* bare amorphous Al2O3, reaction MoF6 → MoF5* + F*, 1.11 nm² cell: r2SCAN+rVV10 (remark: this method missed its lab check on barriers; a higher saddle may lie on the way; one patch of a glass that a learned potential made; the adsorbed molecule has a nearly broken bond) activation energy from the adsorbed state 0.16 eV